DFT results

Calculations on LaPtSr [Cmcm] with DFT (PBE) yield a computed band-gap energy of 0.00 eV.

With DFT (PBE), we obtain for BLu [Cmcm] a ρ<sub>calc</sub> of 9.29 g/cm3, a cohesive energy (E<sub>coh</sub>) of 5.62 eV/atom and a DOS at the Fermi level of 0.59 per eV per atom.

Calculations on Al<sub>2</sub>MgTe<sub>4</sub> [P3m1] with vdW-DF3-opt2 yield a magnetic moment per atom of 0.00 μB per atom.

Calculations on Li2MgO2 [P-3m1] with DFT (r2SCAN) yield a ρ<sub>calc</sub> of 2.77 g/cm3, an E<sub>compound</sub> − E<sub>competing</sub> phases of 31 meV/atom and a cohesive energy (E<sub>coh</sub>) of 4.45 eV/atom.

With HSE06 with PBEsol spin-orbit shift, we obtain for WSe<sub>2</sub> grown at 1100 °C (anion share 0.62) with Nb at a doping level of 10^20.6 cm⁻³ a thermal ionisation energy of the acceptor of 0.139 eV.

With DFT (r2SCAN), we obtain for PPd<sub>4</sub> [I422] a ρ<sub>calc</sub> of 10.12 g/cm3, an E<sub>compound</sub> − E<sub>competing</sub> phases of 44 meV/atom, a cohesive energy (E<sub>coh</sub>) of 4.34 eV/atom and a DOS at the Fermi level of 0.57 per eV per atom. Experiment gives PPd4 (amorphous) a density of 10.22 g/cm³.

Calculations on a CLaRu<sub>3</sub>(100) slab [Pm-3m] with DFT (r2SCAN) yield a surface energy σ of 1.94 J/m^2.

Calculations on GaSeZr [P4/nmm] with r²SCAN+rVV10 yield a formation enthalpy of -1.11 eV/atom.

Calculations on an Ir<sub>2</sub>La(311) slab [Fd-3m] with DFT (r2SCAN) yield a surface energy σ of 1.78 J/m^2.

Calculations on HfO2: the (−111) surface of monoclinic HfO2 with 1 N and 3 H added, and 2 O removed, structure 6de324 with DFT (r2SCAN) yield an energy relative to the initial configuration of -1.96 eV.

With hybrid DFT (HSE06), we obtain for Ac<sub>2</sub>O<sub>2</sub>Te [I4/mmm] a computed lowest direct bandgap of 3.08 eV.

With DFT (r2SCAN), we obtain for NaGe2N3 [Cc] a formation enthalpy of -0.27 eV/atom.

Calculations on knock-on displacement of Tl in InP at a strain of +1% with PBEsol with the dimer method yield an energy barrier to the displaced atom's return of 0.227 eV.

Calculations on Si: silicon with 1 P and 2 Sb added, and 4 Si removed, in charge state +2, structure f4f569 with PBEsol yield an energy relative to the initial configuration of 0.07 eV.

Calculations on Ir7Al [P4/mmm] with DFT (r2SCAN) yield a computed band-gap energy of 0.00 eV.

With r²SCAN+rVV10, we obtain for Cd<sub>3</sub>S<sub>5</sub>Zn<sub>2</sub> [C2] a formation enthalpy of -0.85 eV/atom.